Relaxed structures from a DFT study of interstitial Cu at the threading edge (a-type) dislocation in ZnO (P63mc)

They can include metastable forms and reference structures, such as a clean host or a free molecule. Learned potentials proposed many of the starting structures, and made any amorphous part.

The defect in the dipole's cell (CuO340Zn340, charge -3), relaxed in r2SCAN:
681
Lattice="27.3351 0 0 1.646 28.0585 -0.0001 0 0 10.4225" pbc="T T T"
Zn 19.787 11.287 -0.001
Zn 9.244 14.885 0.002
Zn 13.882 17.551 0.002
Zn 7.676 17.73 0.003
Zn 10.805 17.69 0.006
Zn 18.576 20.179 -0.001
Zn 15.538 20.356 0.001
Zn 9.262 20.54 0.004
Zn 12.427 20.478 0.005
O 21.437 19.84 1.826
O 24.224 20.051 1.832
O 3.372 8.828 1.948
O 12.006 8.87 1.949
O 6.227 9.214 1.931
O 9.163 9.246 1.927
O 1.644 11.634 1.949
O 4.599 11.94 1.944
O 10.779 11.979 1.947
O 7.683 12.098 1.949
O 21.342 14.111 1.943
O 24.398 14.174 1.935
O 27.39 14.448 1.937
O 3.047 14.708 1.948
O 22.866 16.941 1.919
O 19.866 17.067 1.93
O 25.826 17.255 1.889
O 1.493 17.496 1.938
O 27.2 20.278 1.904
O 2.941 20.44 1.943
O 20.775 22.803 1.897
O 25.174 22.897 1.874
O 17.485 23.029 1.946
O 28.442 23.112 1.907
O 19.626 0.122 1.984
O 22.98 0.131 1.981
O 16.211 0.28 1.979
O 26.426 0.302 1.975
O 2.553 0.508 1.973
O 12.776 0.496 1.978
O 5.981 0.672 1.98
O 9.364 0.668 1.981
O 17.957 2.901 1.978
O 21.306 2.853 1.977
O 24.668 2.897 1.975
O 0.762 3.049 1.973
O 14.554 3.057 1.975
O 4.223 3.267 1.976
O 11.113 3.285 1.978
O 7.674 3.468 1.99
O 19.66 5.62 1.973
O 22.972 5.609 1.972
O 16.336 5.707 1.971
O 26.31 5.68 1.969
O 2.372 5.848 1.965
O 12.957 5.883 1.967
O 5.837 6.152 1.975
O 9.495 6.192 1.978
O 21.329 8.421 1.966
O 18.162 8.489 1.967
O 24.506 8.453 1.963
O 15.041 8.646 1.962
O 27.651 8.591 1.957
O 19.792 11.3 1.962
O 22.887 11.27 1.956
O 25.965 11.388 1.953
O 16.736 11.466 1.963
O 13.73 11.692 1.959
O 18.314 14.281 1.954
O 15.32 14.526 1.961
O 12.329 14.757 1.961
O 6.117 14.881 1.958
O 9.25 14.896 1.962
O 16.898 17.361 1.957
O 13.886 17.56 1.966
O 4.556 17.668 1.955
O 7.682 17.732 1.966
O 10.811 17.694 1.968
O 18.556 20.194 1.959
O 15.526 20.357 1.963
O 6.09 20.524 1.961
O 9.265 20.536 1.969
O 12.423 20.477 1.969
O 4.382 23.238 1.957
O 14.214 23.181 1.968
O 7.662 23.293 1.969
O 10.94 23.273 1.972
O 22.941 25.377 1.998
O 19.485 25.561 1.988
O 26.425 25.616 1.968
O 2.554 25.835 1.967
O 16.051 25.787 1.978
O 5.955 25.979 1.972
O 9.314 26.017 1.977
O 12.668 25.953 1.978
Zn 19.622 2.006 2.597
Zn 22.995 2.014 2.597
Zn 16.217 2.161 2.595
Zn 26.418 2.18 2.595
Zn 2.542 2.389 2.592
Zn 12.781 2.381 2.593
Zn 5.991 2.564 2.593
Zn 9.354 2.562 2.593
Zn 21.313 4.723 2.599
Zn 17.977 4.774 2.597
Zn 24.657 4.77 2.596
Zn 0.71 4.92 2.592
Zn 14.606 4.93 2.592
Zn 4.161 5.137 2.591
Zn 11.17 5.157 2.593
Zn 7.671 5.369 2.594
Zn 19.726 7.481 2.604
Zn 22.928 7.471 2.602
Zn 26.122 7.536 2.598
Zn 16.551 7.561 2.602
Zn 1.929 7.67 2.593
Zn 13.438 7.699 2.595
Zn 4.955 7.864 2.589
Zn 10.431 7.891 2.589
Zn 18.21 10.341 2.605
Zn 21.332 10.275 2.603
Zn 24.465 10.308 2.599
Zn 27.559 10.443 2.594
Zn 15.15 10.497 2.601
Zn 3.237 10.674 2.587
Zn 12.143 10.714 2.591
Zn 6.186 11.036 2.603
Zn 9.198 11.063 2.602
Zn 19.777 13.148 2.598
Zn 22.894 13.119 2.591
Zn 25.987 13.239 2.585
Zn 16.733 13.318 2.599
Zn 1.643 13.49 2.584
Zn 13.738 13.544 2.597
Zn 4.636 13.777 2.601
Zn 10.744 13.812 2.607
Zn 7.686 13.927 2.612
Zn 21.331 15.951 2.579
Zn 24.46 16.021 2.559
Zn 18.289 16.128 2.593
Zn 27.401 16.308 2.572
Zn 15.32 16.382 2.6
Zn 3.074 16.556 2.594
Zn 12.304 16.603 2.608
Zn 6.134 16.725 2.608
Zn 9.233 16.739 2.613
Zn 22.922 18.769 2.552
Zn 19.908 18.906 2.565
Zn 25.779 19.1 2.574
Zn 16.982 19.217 2.6
Zn 1.442 19.352 2.579
Zn 13.939 19.414 2.605
Zn 4.532 19.523 2.597
Zn 10.828 19.548 2.608
Zn 7.678 19.588 2.606
Zn 19.048 22.015 2.578
Zn 26.892 22.113 2.586
Zn 15.818 22.205 2.586
Zn 2.762 22.296 2.576
Zn 12.557 22.337 2.596
Zn 6.029 22.387 2.592
Zn 9.295 22.4 2.599
Zn 21.165 24.624 2.591
Zn 24.739 24.662 2.62
Zn 17.713 24.88 2.589
Zn 14.321 25.049 2.592
Zn 28.206 24.954 2.575
Zn 4.284 25.105 2.586
Zn 10.975 25.144 2.596
Zn 7.641 25.164 2.594
Zn 22.952 27.288 2.595
Zn 19.526 27.443 2.595
Zn 26.389 27.484 2.599
Zn 2.516 27.707 2.59
Zn 16.087 27.665 2.594
Zn 12.677 27.835 2.594
Zn 5.949 27.859 2.591
Zn 9.317 27.897 2.596
Zn 21.93 21.485 2.713
Zn 7.705 8.334 2.752
Cu 24.394 21.566 3.12
O 4.949 7.867 4.545
O 10.448 7.892 4.544
O 9.182 11.026 4.549
O 25.999 13.215 4.548
O 21.327 15.929 4.531
O 24.466 15.976 4.514
O 27.425 16.27 4.539
O 22.932 18.748 4.494
O 19.884 18.871 4.516
O 25.793 19.041 4.528
O 1.456 19.336 4.543
O 26.942 22.124 4.548
O 19.62 2.028 4.586
O 22.997 2.034 4.585
O 16.217 2.184 4.583
O 26.416 2.203 4.58
O 2.54 2.413 4.58
O 12.782 2.398 4.583
O 5.985 2.566 4.586
O 9.358 2.56 4.587
O 21.313 4.738 4.579
O 17.98 4.791 4.578
O 24.654 4.787 4.576
O 0.705 4.94 4.573
O 14.61 4.947 4.575
O 4.159 5.155 4.577
O 11.168 5.173 4.58
O 7.667 5.33 4.595
O 19.728 7.486 4.571
O 22.925 7.477 4.569
O 26.117 7.542 4.563
O 16.557 7.565 4.567
O 1.925 7.675 4.554
O 13.448 7.702 4.558
O 7.715 8.055 4.597
O 18.207 10.336 4.568
O 21.329 10.27 4.566
O 24.466 10.3 4.562
O 27.565 10.432 4.558
O 15.146 10.49 4.566
O 3.247 10.671 4.553
O 12.139 10.715 4.557
O 6.207 10.994 4.55
O 19.77 13.135 4.559
O 22.893 13.101 4.552
O 16.72 13.303 4.564
O 1.664 13.47 4.552
O 13.725 13.535 4.566
O 4.654 13.756 4.558
O 10.73 13.795 4.564
O 7.688 13.906 4.563
O 18.275 16.105 4.554
O 15.309 16.367 4.569
O 3.089 16.539 4.557
O 12.294 16.589 4.573
O 6.141 16.712 4.567
O 9.23 16.726 4.572
O 16.979 19.202 4.567
O 13.936 19.401 4.575
O 4.541 19.513 4.565
O 10.826 19.537 4.577
O 7.681 19.579 4.574
O 21.979 21.516 4.593
O 19.028 22.012 4.572
O 15.802 22.2 4.577
O 2.795 22.299 4.557
O 12.552 22.331 4.58
O 6.043 22.385 4.572
O 9.298 22.396 4.579
O 21.148 24.659 4.599
O 24.736 24.697 4.6
O 17.705 24.895 4.587
O 28.222 24.99 4.565
O 4.292 25.121 4.575
O 10.975 25.148 4.583
O 14.318 25.057 4.584
O 7.644 25.171 4.58
O 22.947 27.315 4.591
O 19.52 27.471 4.589
O 26.391 27.502 4.586
O 2.519 27.738 4.578
O 16.086 27.684 4.585
O 12.678 27.844 4.584
O 5.948 27.874 4.581
O 9.317 27.905 4.584
Zn 5.879 6.178 5.147
Zn 9.443 6.23 5.143
Zn 22.889 16.943 5.134
Zn 24.191 20.225 5.112
Zn 19.626 0.138 5.201
Zn 22.983 0.139 5.196
Zn 16.206 0.305 5.204
Zn 26.423 0.317 5.195
Zn 2.555 0.535 5.198
Zn 12.772 0.52 5.202
Zn 5.981 0.686 5.199
Zn 9.365 0.681 5.201
Zn 17.954 2.915 5.198
Zn 21.308 2.862 5.201
Zn 24.67 2.909 5.196
Zn 0.764 3.068 5.191
Zn 14.548 3.078 5.195
Zn 4.23 3.29 5.19
Zn 11.106 3.308 5.191
Zn 7.674 3.453 5.194
Zn 19.657 5.621 5.198
Zn 22.974 5.611 5.197
Zn 16.326 5.708 5.188
Zn 26.317 5.682 5.187
Zn 2.391 5.851 5.169
Zn 12.933 5.886 5.169
Zn 21.329 8.414 5.205
Zn 24.506 8.444 5.201
Zn 18.162 8.479 5.204
Zn 15.042 8.63 5.199
Zn 27.652 8.576 5.195
Zn 3.369 8.816 5.191
Zn 12.016 8.859 5.193
Zn 6.248 9.17 5.201
Zn 9.156 9.206 5.197
Zn 19.789 11.291 5.208
Zn 22.889 11.259 5.206
Zn 25.972 11.373 5.199
Zn 16.73 11.452 5.206
Zn 1.649 11.619 5.195
Zn 13.727 11.678 5.202
Zn 4.611 11.917 5.197
Zn 10.769 11.956 5.202
Zn 7.683 12.079 5.209
Zn 21.345 14.104 5.199
Zn 24.408 14.159 5.191
Zn 18.307 14.265 5.203
Zn 27.401 14.432 5.188
Zn 15.312 14.512 5.203
Zn 3.054 14.696 5.196
Zn 12.319 14.742 5.209
Zn 6.119 14.872 5.21
Zn 9.245 14.885 5.214
Zn 19.87 17.051 5.189
Zn 25.821 17.235 5.186
Zn 16.899 17.35 5.201
Zn 1.481 17.493 5.181
Zn 13.882 17.55 5.213
Zn 4.551 17.666 5.206
Zn 7.678 17.73 5.215
Zn 10.806 17.689 5.218
Zn 21.442 19.786 5.24
Zn 18.581 20.184 5.182
Zn 27.158 20.281 5.154
Zn 2.924 20.446 5.194
Zn 15.534 20.354 5.212
Zn 6.085 20.529 5.211
Zn 9.264 20.54 5.216
Zn 12.425 20.477 5.216
Zn 24.966 22.711 5.163
Zn 17.484 23.035 5.224
Zn 28.448 23.134 5.215
Zn 14.214 23.192 5.213
Zn 4.386 23.254 5.202
Zn 7.664 23.307 5.209
Zn 10.941 23.285 5.212
Zn 22.949 25.389 5.189
Zn 19.481 25.589 5.205
Zn 26.415 25.597 5.197
Zn 16.05 25.809 5.207
Zn 2.553 25.862 5.196
Zn 5.955 26 5.202
Zn 9.315 26.034 5.205
Zn 12.668 25.971 5.206
Zn 20.78 22.822 5.279
O 6.226 9.215 7.143
O 9.163 9.245 7.139
O 24.399 14.163 7.147
O 22.85 16.871 7.081
O 19.854 17.052 7.144
O 1.478 17.503 7.147
O 24.043 20.134 7.091
O 18.544 20.186 7.146
O 27.141 20.28 7.123
O 25.035 22.889 7.097
O 19.62 0.129 7.195
O 22.979 0.144 7.191
O 16.217 0.27 7.195
O 26.432 0.31 7.185
O 2.554 0.507 7.186
O 12.781 0.489 7.191
O 5.981 0.67 7.192
O 9.366 0.665 7.194
O 17.953 2.902 7.188
O 21.304 2.856 7.188
O 24.669 2.901 7.186
O 0.765 3.052 7.183
O 14.555 3.053 7.187
O 4.224 3.267 7.187
O 11.115 3.281 7.19
O 7.675 3.467 7.202
O 19.658 5.619 7.184
O 22.972 5.61 7.183
O 16.334 5.706 7.182
O 26.311 5.681 7.18
O 2.373 5.849 7.176
O 12.958 5.881 7.179
O 5.838 6.153 7.187
O 9.496 6.19 7.189
O 21.329 8.418 7.178
O 18.16 8.485 7.177
O 24.507 8.452 7.174
O 15.039 8.645 7.174
O 27.652 8.592 7.168
O 3.371 8.831 7.16
O 12.006 8.869 7.161
O 19.788 11.292 7.171
O 22.887 11.264 7.167
O 25.966 11.386 7.164
O 16.734 11.463 7.174
O 1.642 11.641 7.163
O 13.728 11.692 7.17
O 4.598 11.942 7.155
O 10.778 11.978 7.159
O 7.682 12.098 7.161
O 21.334 14.091 7.152
O 18.308 14.273 7.166
O 15.317 14.525 7.172
O 27.383 14.463 7.157
O 3.043 14.712 7.159
O 12.327 14.757 7.172
O 6.115 14.881 7.169
O 9.248 14.896 7.173
O 25.786 17.287 7.154
O 16.892 17.36 7.17
O 13.882 17.561 7.177
O 4.55 17.667 7.168
O 7.678 17.733 7.178
O 10.808 17.695 7.18
O 21.396 19.839 7.171
O 2.917 20.431 7.158
O 15.522 20.36 7.175
O 6.081 20.522 7.176
O 9.261 20.536 7.182
O 12.421 20.478 7.181
O 17.563 22.995 7.203
O 28.397 23.095 7.185
O 4.369 23.23 7.177
O 14.238 23.174 7.189
O 7.66 23.29 7.184
O 10.946 23.271 7.187
O 22.933 25.416 7.195
O 19.51 25.537 7.199
O 26.436 25.634 7.185
O 2.551 25.83 7.18
O 16.067 25.771 7.193
O 12.674 25.947 7.19
O 5.953 25.975 7.186
O 9.315 26.015 7.189
O 20.974 22.726 7.262
Zn 22.875 18.674 7.706
Zn 25.643 19.191 7.718
Zn 22.517 21.434 7.711
Zn 26.702 22.127 7.669
Zn 24.729 24.664 7.726
Zn 19.618 2.01 7.807
Zn 22.995 2.023 7.805
Zn 16.219 2.154 7.807
Zn 26.421 2.185 7.803
Zn 2.543 2.388 7.803
Zn 12.783 2.375 7.805
Zn 5.992 2.563 7.805
Zn 9.355 2.56 7.806
Zn 21.312 4.726 7.81
Zn 17.975 4.775 7.808
Zn 24.658 4.773 7.807
Zn 0.712 4.922 7.803
Zn 14.606 4.926 7.804
Zn 4.162 5.137 7.803
Zn 11.17 5.155 7.804
Zn 7.672 5.369 7.806
Zn 19.724 7.48 7.815
Zn 22.928 7.472 7.814
Zn 26.123 7.537 7.81
Zn 16.549 7.559 7.813
Zn 1.93 7.67 7.805
Zn 13.437 7.696 7.807
Zn 4.955 7.865 7.801
Zn 10.43 7.89 7.801
Zn 18.206 10.337 7.817
Zn 21.33 10.272 7.815
Zn 24.467 10.306 7.811
Zn 27.56 10.443 7.807
Zn 15.148 10.495 7.813
Zn 3.236 10.677 7.799
Zn 12.142 10.713 7.802
Zn 6.184 11.037 7.814
Zn 9.197 11.063 7.814
Zn 19.769 13.137 7.81
Zn 22.892 13.113 7.802
Zn 25.989 13.236 7.798
Zn 16.726 13.313 7.812
Zn 1.638 13.498 7.797
Zn 13.735 13.544 7.809
Zn 4.631 13.78 7.81
Zn 10.742 13.812 7.818
Zn 7.685 13.927 7.823
Zn 21.314 15.928 7.79
Zn 24.443 16.005 7.782
Zn 18.275 16.118 7.804
Zn 27.381 16.33 7.783
Zn 15.313 16.381 7.811
Zn 3.06 16.563 7.8
Zn 12.301 16.603 7.82
Zn 6.129 16.726 7.818
Zn 9.231 16.74 7.824
Zn 19.859 18.886 7.792
Zn 16.978 19.22 7.806
Zn 1.389 19.365 7.776
Zn 13.937 19.416 7.816
Zn 4.515 19.523 7.804
Zn 10.825 19.55 7.82
Zn 7.672 19.588 7.817
Zn 19.19 21.952 7.78
Zn 15.858 22.2 7.798
Zn 2.737 22.287 7.781
Zn 12.57 22.337 7.809
Zn 6.023 22.385 7.804
Zn 9.297 22.4 7.811
Zn 21.204 24.613 7.806
Zn 17.735 24.863 7.805
Zn 14.329 25.045 7.807
Zn 28.197 24.955 7.784
Zn 4.281 25.1 7.797
Zn 10.978 25.143 7.81
Zn 7.641 25.162 7.807
Zn 22.951 27.306 7.803
Zn 19.533 27.425 7.808
Zn 26.39 27.498 7.792
Zn 2.515 27.705 7.799
Zn 16.092 27.653 7.807
Zn 12.679 27.831 7.807
Zn 5.949 27.857 7.803
Zn 9.318 27.896 7.808
Zn 7.704 8.335 7.963
O 21.314 15.914 9.745
O 24.454 15.991 9.737
O 22.878 18.666 9.657
O 19.885 18.889 9.747
O 25.682 19.163 9.695
O 1.415 19.342 9.749
O 22.521 21.483 9.732
O 26.795 22.103 9.696
O 19.619 2.027 9.797
O 22.995 2.047 9.795
O 16.22 2.172 9.795
O 26.42 2.214 9.79
O 2.54 2.41 9.791
O 12.785 2.39 9.795
O 5.985 2.562 9.797
O 9.36 2.557 9.798
O 21.312 4.742 9.79
O 17.979 4.79 9.79
O 24.655 4.793 9.788
O 0.707 4.944 9.784
O 14.611 4.942 9.787
O 4.16 5.154 9.789
O 11.169 5.17 9.792
O 7.668 5.329 9.807
O 19.727 7.487 9.783
O 22.926 7.48 9.781
O 26.118 7.545 9.775
O 16.556 7.564 9.778
O 1.925 7.678 9.766
O 13.448 7.7 9.769
O 4.947 7.868 9.757
O 10.447 7.89 9.755
O 7.713 8.055 9.808
O 18.205 10.335 9.78
O 21.33 10.272 9.778
O 24.469 10.304 9.774
O 27.564 10.438 9.77
O 15.146 10.49 9.778
O 3.242 10.677 9.764
O 12.138 10.714 9.768
O 6.205 10.995 9.761
O 9.182 11.025 9.76
O 19.764 13.13 9.771
O 22.895 13.103 9.763
O 25.999 13.225 9.76
O 16.72 13.306 9.777
O 1.651 13.487 9.764
O 13.725 13.535 9.777
O 4.65 13.758 9.768
O 10.73 13.795 9.775
O 7.687 13.906 9.774
O 18.278 16.113 9.766
O 27.393 16.313 9.75
O 15.309 16.369 9.78
O 3.079 16.544 9.765
O 12.294 16.59 9.784
O 6.138 16.711 9.778
O 9.229 16.727 9.784
O 16.988 19.206 9.778
O 13.941 19.403 9.787
O 4.527 19.51 9.773
O 10.827 19.539 9.789
O 7.676 19.58 9.786
O 19.18 21.962 9.783
O 15.853 22.196 9.789
O 2.756 22.283 9.767
O 12.569 22.332 9.792
O 6.028 22.383 9.784
O 9.298 22.397 9.791
O 21.201 24.619 9.815
O 24.735 24.74 9.759
O 17.736 24.875 9.799
O 28.2 24.977 9.783
O 4.281 25.111 9.786
O 10.979 25.146 9.794
O 14.331 25.051 9.796
O 7.641 25.167 9.792
O 22.951 27.323 9.807
O 19.532 27.44 9.803
O 26.39 27.539 9.789
O 2.514 27.729 9.789
O 16.094 27.668 9.797
O 12.682 27.838 9.796
O 5.946 27.868 9.792
O 9.318 27.901 9.796
Zn 25.788 17.311 10.343
Zn 21.457 19.854 10.294
Zn 24.062 20.098 10.33
Zn 21.015 22.706 10.334
Zn 19.623 0.14 10.413
Zn 22.979 0.162 10.411
Zn 16.218 0.288 10.41
Zn 26.432 0.335 10.409
Zn 2.553 0.531 10.408
Zn 12.78 0.511 10.411
Zn 5.98 0.682 10.41
Zn 9.367 0.676 10.411
Zn 17.952 2.915 10.411
Zn 21.303 2.869 10.413
Zn 24.671 2.917 10.408
Zn 0.769 3.074 10.404
Zn 14.551 3.071 10.405
Zn 4.23 3.289 10.401
Zn 11.108 3.303 10.401
Zn 7.675 3.45 10.404
Zn 19.655 5.623 10.41
Zn 22.973 5.614 10.409
Zn 16.325 5.708 10.4
Zn 26.319 5.686 10.399
Zn 2.393 5.856 10.381
Zn 12.934 5.883 10.38
Zn 5.88 6.179 10.358
Zn 9.445 6.227 10.354
Zn 21.329 8.415 10.417
Zn 24.507 8.447 10.412
Zn 18.16 8.478 10.416
Zn 15.042 8.63 10.411
Zn 27.653 8.581 10.407
Zn 3.368 8.822 10.402
Zn 12.015 8.858 10.404
Zn 6.247 9.171 10.412
Zn 9.155 9.204 10.409
Zn 22.891 11.26 10.417
Zn 25.973 11.381 10.411
Zn 16.73 11.454 10.417
Zn 1.645 11.633 10.403
Zn 13.726 11.678 10.413
Zn 4.61 11.919 10.409
Zn 10.769 11.956 10.413
Zn 7.683 12.078 10.42
Zn 21.34 14.09 10.413
Zn 24.409 14.166 10.402
Zn 18.307 14.271 10.414
Zn 15.31 14.514 10.415
Zn 27.389 14.464 10.391
Zn 3.052 14.699 10.408
Zn 12.318 14.743 10.421
Zn 6.118 14.871 10.421
Zn 22.862 16.907 10.399
Zn 19.874 17.058 10.4
Zn 16.897 17.352 10.411
Zn 1.479 17.497 10.398
Zn 4.548 17.663 10.416
Zn 27.132 20.273 10.373
Zn 2.908 20.429 10.404
Zn 6.075 20.525 10.419
Zn 17.58 22.999 10.389
Zn 25.257 23.009 10.408
Zn 28.399 23.1 10.357
Zn 4.361 23.242 10.407
Zn 14.247 23.182 10.415
Zn 7.657 23.301 10.417
Zn 10.949 23.281 10.419
Zn 22.951 25.413 10.416
Zn 19.519 25.547 10.419
Zn 26.432 25.674 10.407
Zn 16.073 25.789 10.415
Zn 2.543 25.851 10.408
Zn 5.948 25.992 10.412
Zn 9.315 26.029 10.416
Zn 12.676 25.963 10.416
